Calculated properties

(110) NaCl-type CeO surface, 12.2 Å film
functional: DFT-PBEsol
vacuum work function: 2.46 eV